{"compound": "reaction Cu(acac)2(g) + 3 O3(g) → Cu(s) + 2 CH3C(O)CHO(g) + 2 CH2CO(g) + 3 O2(g) + H2O(g)", "system": "acac: acetylacetonate", "method": "rev-vdW-DF2", "remark": "this method missed its lab check, putting depositions too far uphill", "electronic energy change of the reaction, ΔE [eV]": -5.35, "Gibbs free energy of reaction at 200 °C and 1 bar partial pressure of each gas [eV]": -8.94, "Gibbs free energy of reaction at 300 °C and 1 bar partial pressure of each gas [eV]": -9.63, "Gibbs free energy of reaction at 400 °C and 1 bar partial pressure of each gas [eV]": -10.31}